We ran DFT-r2SCAN on Ag5ScF8 (C2) (remark: signs depend on the cell's orientation) and found that its second-harmonic generation coefficient d16 is -4.25 pm/V, its second-harmonic generation coefficient d22 is -2.58 pm/V, its second-harmonic generation coefficient d23 is -1.03 pm/V and its second-harmonic generation coefficient d14 is 0.56 pm/V.

When free holes in IrLaGe3 (I4mm) is calculated with HSE06 + SOC, the Seebeck coefficient at 300 K and a carrier concentration of 1e+18 cm⁻³ is 1 uV/K, the Seebeck coefficient at 300 K and a carrier concentration of 1e+19 cm⁻³ is 1 uV/K, the Seebeck coefficient at 300 K and a carrier concentration of 1e+20 cm⁻³ is 1 uV/K and the Seebeck coefficient at 300 K and a carrier concentration of 1e+21 cm⁻³ is 2 uV/K.

When Se2S (P2_1) (T/K = 300) is calculated with r2SCAN+rVV10, the median phonon group velocity (heat-carrying modes, minimum-κ direction) is 1.1 km/s and the κ-weighted median phonon lifetime for transport along the least conductive direction is 6.7 ps.

We ran r2SCAN+U on V4CaO10 (Pmm2) and found that its specific heat c_v at 298 K is 0.670 J/g·K.

When holes in GeSi2O6 (C2/c) is calculated with r2SCAN + SOC, the Seebeck coefficient at 600 K and a carrier concentration of 1e+18 cm⁻³ is 750 uV/K, the Seebeck coefficient at 600 K and a carrier concentration of 1e+19 cm⁻³ is 552 uV/K, the Seebeck coefficient at 600 K and a carrier concentration of 1e+20 cm⁻³ is 355 uV/K and the Seebeck coefficient at 600 K and a carrier concentration of 1e+21 cm⁻³ is 174 uV/K.

When free holes in IrSbP (P2_1/c) is calculated with r2SCAN + SOC (remark: The undoped crystal's own electrons and holes change the coefficient by 10 μV/K or more up to 10¹⁸ per cm³ at 900 K, and the second set's often at heavier doping and lower temperature too. Those values hang on the gap, and on giving electrons and holes the same relaxation time. r2SCAN usually makes a gap too narrow. HSE06 gives these bands a gap of 1.39 eV), the Seebeck coefficient at 600 K and a carrier concentration of 1e+18 cm⁻³ is 639 uV/K, the Seebeck coefficient at 600 K and a carrier concentration of 1e+19 cm⁻³ is 442 uV/K, the Seebeck coefficient at 600 K and a carrier concentration of 1e+20 cm⁻³ is 254 uV/K and the Seebeck coefficient at 600 K and a carrier concentration of 1e+21 cm⁻³ is 98 uV/K.

When SnMnMg2O6 (R3) is calculated with r2SCAN+U and HSE06, the optical dielectric constant is 4.70, the ionic dielectric constant is 8.28, the optical refractive index is 2.17, the birefringence magnitude is 0.030, the normal-incidence reflectance below the band gap is 0.136 and the electronic polarisability is 13.6 Å³ per formula unit.

We ran r2SCAN+rVV10 on CeSrK2Se4 (P2/m) (T/K = 600) and found that its median mean free path of heat-carrying phonons is 9.6 nm, its median group velocity of heat-carrying phonons is 1.8 km/s and its median τ of heat-carrying phonons is 5.2 ps.